fluorinated monoclinic HfO2(-111), with 18.3 F per nm², P atom (bonded to 3 H, and to Hf of the surface) of intact adsorbed PH3, coverage 0.76 per nm² by r²SCAN+rVV10 (remark: the surface is metastable, as it has a lower form; a bond of the surface opens) => bond distance R(P–H) 1.41 Å, adsorbate–surface P–Hf bond length 2.94 Å, vertical distance above the highest heavy atom of the adsorbate-free surface 0.7 Å